DFT results

crystal, symmetry, system, functional, remark, result
Mo3S3SeTe2, "Cm, No. 8", "2D sheet, 2 layers", r2SCAN+D3(BJ), -, cleaving energy 0.51 J/m^2
Al4AsIn4N2P5, "Imm2, No. 44", -, DFT-r2SCAN, -, avg. distance from P to its 4 NNs 2.442 Å
O2Ti-II, -, "substitutional Ca on the Ti site (Ca_{Ti}), 1 in 8", DFT-PBEsol, -, net spin magnetic moment per cell 2 Bohr magnetons; highest spin magnetic moment among all atomic sites 0.346 Bohr magnetons
P2SrZn2, "P-3m1, No. 164", "(11-20) face, 4.0 Å film", DFT-r2SCAN, -, electron affinity (EA) 2.34 eV
IO6PbSc, "P312, No. 149", "neutral F at an interstitial site (F_{i}), 27-atom cell, from the pure elements", SOGGA, doubtful: it includes the strain energy of another functional's geometry, energy of formation -1.00 eV
Re2S3Se, "P-1, No. 2", "2D sheet, 1 layer", HSE06+D3(BJ), -, calculated energy band gap 1.86 eV
GaMnRh2, "Fm-3m, No. 225", "substitutional Ni on the Mn site (Ni_{Mn}), 25% Ni", r2SCAN+rVV10, -, electronic DOS in a window of about ±0.4 eV centered on the Fermi energy 0.460 states/eV per atom; spin polarization near the Fermi level 35.76 %; net spin magnetic moment per cell 15.71 Bohr magnetons; highest spin magnetic moment among all atomic sites 3.877 Bohr magnetons
AlGa7N6P2, "Cm, No. 8", "neutral N vacancy (V_{N}) (site 2 of 6), 32-atom cell, from the pure elements", rev-vdW-DF2, doubtful: it includes the strain energy of another functional's geometry, energy of formation 4.00 eV
Na2TlAs, P21/m, "(010) surface, 4.5 Å film", DFT (LDA), -, valence band maximum below the vacuum level 2.55 eV
Ba2AgO4, I4/mmm, "(001) surface, 12.9 Å film", DFT-r2SCAN, -, electronic DOS in a window of about ±0.2 eV centered on the Fermi energy 0.144 states/eV per atom
Cr3Ge2V3, "R32, No. 155", "(10-10) face, 9.4 Å film", HSEsol, -, electronic DOS in a window of about ±0.2 eV centered on the Fermi energy 0.473 states/eV per atom
CsH2KPd, "I4mm, No. 107", -, DFT-r2SCAN, -, calculated largest gap near E_F 1.352 eV; calculated HOMO-LUMO energy gap ΔE_HL 1.352 eV
Ca2Pt4ZnSi3, P-4m2, "Ag substituting for Pt (site 2 of 3), 1 in 16", DFT-r2SCAN, -, electronic DOS in a window of about ±0.4 eV centered on the Fermi energy 0.460 states/eV per atom
Cd2Pb2Se5Sn, "R-3m, No. 166", -, mBEEF, -, hole effective mass (harmonic mean over directions) 0.476 m_e
PtCu2Al, C2/m, "(010) surface, 8.3 Å film", DFT-r2SCAN, -, γ_surf 1.91 J/m^2
In4PdPt2, "R-3m, No. 166", "(10-11) face, 7.2 Å film", DFT-r2SCAN, -, γ_surf 0.81 J/m^2
In5Ga2P2As5, Imm2, "neutral Ga vacancy, 28-atom cell, from the pure elements", DFT-r2SCAN, doubtful: it includes the strain energy of another functional's geometry, energy of formation 4.00 eV
C4Hf5N, "I4/m, No. 87", "(110) face, 10.3 Å film", DFT-HSE06, doubtful, WF 3.34 eV
Cr5Mn, -, "(100) slab, about 13 Å thick ({100} on the underlying cubic axes), with Mo for the outermost Cr", DFT-PBEsol, -, WF 4.69 eV
Al4Fe3Mn2, "P-3m1, No. 164", -, DFT-r2SCAN, -, net spin moment 1.32 μB/atom
Ti2CuAl4, R3m, "(11-20) surface, 5.6 Å film", DFT-PBEsol, -, WF 3.93 eV
CuIrNi6, "P4/mmm, No. 123", -, PBEsol+DMFT, -, maximum dynamically screened moment of a d shell in the paramagnetic state 0.304 Bohr magnetons; max. instantaneous d moment 1.049 Bohr magnetons
LaO2ScSe, "Cmcm, No. 63", -, DFT-r2SCAN, -, enthalpy of formation -3.31 eV/atom
As2La, "P21/c, No. 14", "(010) face, 13.7 Å film", DFT-PBEsol, -, γ_surf 0.81 J/m^2